DFT results

Crystal  System  Functional  Quadrupolar coupling constant C_Q of ¹¹⁵In [MHz]  η_Q  Voronoi spin population of the atom [electrons]  s contribution to the site's PAW-sphere spin magnetisation [electrons]  Integrated p spin density inside the atomic PAW sphere [electrons]  Integrated d spin density inside the atomic PAW sphere [electrons]
c-indium(III) oxide  complex of a substitutional Al impurity at the In site and a substitutional Al impurity at the In site, charge +1, spin 1/2, on the In site with 6 O at a mean 2.18 Å and the In site with 6 O at a mean 2.19 Å, about C1 symmetry, nucleus: In with 6 O at 2.11 to 2.34 Å, 2.34 Å from the atom with the most spin  HSE06  214  0.54  -0.003  -0.002  -0.003  0.001